Calculated properties

According to rev-vdW-DF2, the reaction WOF4(g) + 5/2 Si2H6(g) → WSi2(s) + 2 SiF2(g) + SiO(g) + 15/2 H2(g) (remark: this method missed its lab check, putting depositions too far uphill) has an electronic reaction energy of -0.43 eV, a reaction free energy with each gas at 1 bar (200 °C) of -4.70 eV, a reaction free energy with each gas at 1 bar (300 °C) of -5.51 eV and a reaction free energy with each gas at 1 bar (400 °C) of -6.31 eV. According to RPBE//rev-vdW-DF2, the reaction Rh(CH2CHCH2)3(g) + 9 NH3(g) → Rh(s) + 9 HCN(g) + 33/2 H2(g) (remark: this method missed its lab check, putting depositions too far uphill) has an electronic reaction energy of 17.31 eV, a reaction free energy with each gas at 1 bar (200 °C) of 3.86 eV, a reaction free energy with each gas at 1 bar (300 °C) of 1.82 eV and a reaction free energy with each gas at 1 bar (400 °C) of -0.25 eV. At the rev-vdW-DF2 level, the reaction 3 Ir(Me-amd)(CO)2(g) + 5/3 Si3H8(g) → Ir3Si5(s) + 3 CH3CHNCH3(g) + 3 HCN(g) + 6 CO(g) + 49/6 H2(g) (Me-amd: N,N'-dimethylacetamidinate) (remark: this method missed its lab check, putting depositions too far uphill) shows an electronic reaction energy of 3.18 eV, a reaction free energy with each gas at 1 bar (200 °C) of -7.31 eV, a reaction free energy with each gas at 1 bar (300 °C) of -9.21 eV and a reaction free energy with each gas at 1 bar (400 °C) of -11.10 eV. At the optB88-vdW//rev-vdW-DF2 level, the reaction MoCp(CO)2(NO)(g) + 3 H2O(g) → Mo(s) + HCN(g) + 6 CO(g) + 5 H2(g) (remark: this method missed its lab check, putting depositions too far uphill) shows an electronic reaction energy of 7.47 eV, a reaction free energy with each gas at 1 bar (200 °C) of 0.84 eV, a reaction free energy with each gas at 1 bar (300 °C) of -0.27 eV and a reaction free energy with each gas at 1 bar (400 °C) of -1.38 eV.